- Zr2VRh (space group P4/mmm, #123), lattice fixed to that of Ta2VRh: r2SCAN DOS near E_F (about ±0.2 eV) 1.002 states/eV per atom, mean carrier speed at the Fermi energy 3.596 10⁵ m/s
- PdIn2 (space group I4/mcm, #140): optB88-vdW (remark: doubtful) DOS near E_F (about ±0.2 eV) 0.378 states/eV per atom
- GeAs2STe3 (space group R3m, #160), lattice fixed to that of GeSb2STe3: rev-vdW-DF2 DOS near E_F (about ±0.2 eV) 0.041 states/eV per atom
- fcc Ca (space group Fm-3m, #225): HSEsol DOS near E_F (about ±0.2 eV) 0.958 states/eV per atom, mean carrier speed at the Fermi energy 5.556 10⁵ m/s
- W3VCN (space group Imm2, #44), +3% biaxial strain parallel to (010), zero out-of-plane strain: HSE12s DOS near E_F (about ±0.2 eV) 0.262 states/eV per atom, E_strained − E_unstrained 52.28 meV atom⁻¹, ⟨σ_∥⟩ (tension positive) 22.37 GPa
- CaNiGeH (space group P4/nmm, #129): SCAN DOS near E_F (about ±0.2 eV) 0.325 states/eV per atom
- RuAl5 (space group P-3m1, #164): HSE06 DOS near E_F (about ±0.2 eV) 0.327 states/eV per atom
- Nb5Al (space group Cmmm): LDA DOS near E_F (about ±0.2 eV) 0.914 states/eV per atom